{"formula": "orthorhombic Cu₂HgSnTe₂S₂(111) surface", "sg": "Fmm2", "xc": "r2SCAN+rVV10", "surface energy [J/m²]": 0.42}
{"formula": "orthorhombic Sr₂IrO₄(111) surface", "sg": "Pbam", "xc": "DFT-r2SCAN", "surface energy [J/m²]": 0.97}
{"formula": "tetragonal Tb₂PdAl₄Ge₂(114) surface", "sg": "I4/mmm", "xc": "DFT-r2SCAN", "surface energy [J/m²]": 1.11}
{"formula": "monoclinic Fe₃Al₂Ge(010) surface", "sg": "C2/m", "xc": "r2SCAN+rVV10", "surface energy [J/m²]": 1.65}
{"formula": "RuO4", "sg": "P-43n", "case": "(221) surface", "xc": "r2SCAN+rVV10", "surface energy [J/m²]": 0.19}
{"formula": "orthorhombic MgZnO₂(100) surface", "sg": "Pna2₁", "xc": "r2SCAN+rVV10", "surface energy [J/m²]": 1.45}
{"formula": "trigonal SrBi₂O₆(10-11) surface", "sg": "P-31m", "xc": "DFT-r2SCAN", "surface energy [J/m²]": 0.78}
{"formula": "orthorhombic CeTmRu(010) surface", "sg": "Pnma", "xc": "DFT-r2SCAN", "surface energy [J/m²]": 1.16}
{"formula": "monoclinic Pa₃Pd₇P₄(112) surface", "sg": "C2/m", "xc": "DFT-r2SCAN", "surface energy [J/m²]": 1.16}
{"formula": "orthorhombic Y₂NiAlGe₅(104) surface", "sg": "Amm2", "case": "spin-unpolarized", "xc": "DFT-r2SCAN", "surface energy [J/m²]": 1.19}
{"formula": "tetragonal Co₁₄Pt(100) surface", "sg": "P4₂/mnm", "xc": "DFT-r2SCAN", "surface energy [J/m²]": 2.25}
{"formula": "monoclinic Zn₂Sn₂Sb₃P(100) surface", "sg": "C2", "xc": "DFT-r2SCAN", "surface energy [J/m²]": 0.57}